DFT results

clean tungsten (110) surface, reaction [C6H5S]* + HfCl4 → Cl* + [C6H5S]HfCl3* at a full inhibitor layer of benzenethiol (bound by PhSH → C6H5S* + ½ H2; 2.0 per nm²), less one molecule per cell,, 1.48 nm² cell, gas at 10 Pa | transition-state theory on r2SCAN+rVV10 (remark: not checked against measurements; a higher saddle may lie on the way; the product can fall back, so it assumes a further step that takes 1 s; with estimated vibrations) | log10 of the net rate per site in s⁻¹ at 150 °C, for this reaction in the absence of competing ones -9.6 | log10 of the net rate per site in s⁻¹ at 250 °C, for this reaction in the absence of competing ones -7.8 | log10 of the net rate per site in s⁻¹ at 350 °C, for this reaction in the absence of competing ones -6.5
amorphous Al2O3 with 7.2×10¹⁴ OH/cm², reaction O-[C5H10F3Si]* + MoCl5 → O-MoCl4* + [C5H10F3Si]Cl at a full inhibitor layer of (dimethylamino)dimethyl(3,3,3-trifluoropropyl)silane (bound by SiMe2(C2H4CF3)(NMe2) + H* → SiC5H10F3* + C2H7N; 1.8 per nm²), 1.11 nm² cell, gas at 10 Pa | transition-state theory on r2SCAN+rVV10 (remark: not checked against measurements; a higher saddle may lie on the way; an unconfirmed saddle; one patch of a glass that a learned potential made; other bonds change too; the slab has a lower form; with estimated vibrations) | log10 of the net rate per site in s⁻¹ at 250 °C, for this reaction in the absence of competing ones -7.2 | log10 of the net rate per site in s⁻¹ at 400 °C, for this reaction in the absence of competing ones -6.1 | log10 of the net rate per site in s⁻¹ at 550 °C, for this reaction in the absence of competing ones -5.5
bare TiN(100), reaction RuO4 → RuO3* + O* at a full inhibitor layer of methanesulfonic acid (bound by MeSO3H → CH3SO3* + ½ H2; 5.6 per nm²), 1.78 nm² cell, gas at 10 Pa | transition-state theory on optB88-vdW//r2SCAN+rVV10 (remark: not checked against measurements; from a constrained structure, not a true saddle; its electronic state is in doubt; the adsorbed precursor is ionized, so this holds only at about one per cell; the final products' energy is unknown; with estimated vibrations) | log10 of the net rate per site in s⁻¹ at 150 °C, for this reaction in the absence of competing ones -43.6 | log10 of the net rate per site in s⁻¹ at 250 °C, for this reaction in the absence of competing ones -35.4 | log10 of the net rate per site in s⁻¹ at 350 °C, for this reaction in the absence of competing ones -29.8
clean ruthenium (0001) surface, reaction Ru(tmm)(CO)3 → C7H5O3Ru* + H* (by C-H scission; Ru(tmm)(CO)3 = tricarbonyl(trimethylenemethane)ruthenium) at a full inhibitor layer of (tert-butyl)(dimethylamino)dimethylsilane (bound by SiMe2(tBu)(NMe2) → SiC8H20N* + ½ H2; 1.9 per nm²), 1.57 nm² cell, gas at 10 Pa | transition-state theory on r2SCAN+rVV10 (remark: not checked against measurements; an unconfirmed saddle; assumes that the H is carried off; the inhibitors move aside, over an unknown barrier; with estimated vibrations) | log10 of the net rate per site in s⁻¹ at 150 °C, for this reaction in the absence of competing ones -9.5 | log10 of the net rate per site in s⁻¹ at 250 °C, for this reaction in the absence of competing ones -7.9 | log10 of the net rate per site in s⁻¹ at 350 °C, for this reaction in the absence of competing ones -6.8
amorphous InGaZnO4 with 6.9×10¹⁴ OH/cm², reaction O-H* + Hf(MeCp)2Me(OMe) → O-Hf(MeCp)2(OMe)* + CH4 (Hf(MeCp)2Me(OMe) = methoxo(methyl)bis(methylcyclopentadienyl)hafnium), 1.16 nm² cell, gas at 10 Pa | transition-state theory on optB88-vdW//r2SCAN+rVV10 (remark: r2SCAN+rVV10 missed its lab check on sticking probabilities; one patch of a glass that a learned potential made; the slab has a lower form) | log10 of the net rate per site in s⁻¹ at 150 °C, for this reaction in the absence of competing ones 4.1 | log10 of the net rate per site in s⁻¹ at 250 °C, for this reaction in the absence of competing ones 4.1 | log10 of the net rate per site in s⁻¹ at 350 °C, for this reaction in the absence of competing ones 3.6 | log10 of the net rate per site in s⁻¹ at 450 °C, for this reaction in the absence of competing ones 2.6
amorphous SiO2 with 4.1×10¹⁴ OH/cm², reaction C5H10F3OSi* + H* → C5H11F3OSi at a full inhibitor layer of (dimethylamino)dimethyl(3,3,3-trifluoropropyl)silane (bound by SiMe2(C2H4CF3)(NMe2) + H* → SiC5H10F3* + C2H7N; 2.1 per nm²), 1.45 nm² cell | transition-state theory on optB88-vdW//r2SCAN+rVV10 (remark: r2SCAN+rVV10 missed its lab check on layers' densities and losses; no saddle was found; one patch of a glass that a learned potential made; the reference surface relaxed to a lower form; the slab has a lower form) | log10 of the net rate per site in s⁻¹ at 150 °C, for this reaction in the absence of competing ones -17.0 | log10 of the net rate per site in s⁻¹ at 250 °C, for this reaction in the absence of competing ones -10.0 | log10 of the net rate per site in s⁻¹ at 350 °C, for this reaction in the absence of competing ones -5.3 | log10 of the net rate per site in s⁻¹ at 450 °C, for this reaction in the absence of competing ones -1.9
amorphous HfO2 with 6.7 OH per nm², reaction Hf(NEtMe)4 → HfC12H32N4(H)* (in which the surface's O-H bond parts, with what it took from the surface in brackets; Hf(NEtMe)4 = tetrakis(ethylmethylamido)hafnium) at a full inhibitor layer of butanethiol (bound by BuSH + OH* → C4H9S* + H2O; 3.3 per nm²), 1.19 nm² cell, gas at 10 Pa | transition-state theory on r2SCAN+rVV10 (remark: not checked against measurements; from a constrained structure, not a true saddle; one patch of a glass that a learned potential made; the product can fall back, so it assumes a further step that takes 1 s; the top may be a constrained point on the way into the layer; with estimated vibrations) | log10 of the net rate per site in s⁻¹ at 250 °C, for this reaction in the absence of competing ones -5.3 | log10 of the net rate per site in s⁻¹ at 350 °C, for this reaction in the absence of competing ones -7.4
clean copper (111) surface, reaction HfCl4 → HfCl3* + Cl* at a full inhibitor layer of butyltrihydroxysilane (bound by Si(nBu)(OH)3 → SiC4H11O3* + ½ H2; 5.4 per nm²), 1.48 nm² cell, gas at 10 Pa | transition-state theory on r2SCAN+rVV10 (remark: not checked against measurements; from a constrained structure, not a true saddle; includes a rearrangement of the surface; other bonds change too; the product can fall back, so it assumes a further step that takes 1 s; the reference layer relaxed to a lower form; the top may be a constrained point on the way into the layer; with estimated vibrations) | log10 of the net rate per site in s⁻¹ at 150 °C, for this reaction in the absence of competing ones -15.4 | log10 of the net rate per site in s⁻¹ at 250 °C, for this reaction in the absence of competing ones -14.8 | log10 of the net rate per site in s⁻¹ at 350 °C, for this reaction in the absence of competing ones -14.4